crystal & symmetry & method & magnetic moment per atom [μB/atom] \\
\hline
Rb₂CaMgCl₆ (rubidium calcium magnesium chloride) & P-3m1, no. 164 & r²SCAN+rVV10 & 0.00 \\